Simulation summary

- scandium niobate in P-4m2, #115: SevenNet-0+D3(BJ) (machine-learned potential) enthalpy of formation -2.97 eV per atom
- Mo2Re2S7Se in P3m1: r²SCAN (remark: doubtful: it includes the strain energy of another functional's geometry) enthalpy of formation -0.61 eV per atom
- NaCsSe in P4/nmm: GGA-PBE enthalpy of formation -0.79 eV per atom
- WNb2CN2 in C2, #5: rSCAN (remark: doubtful: it includes the strain energy of another functional's geometry) enthalpy of formation -0.91 eV per atom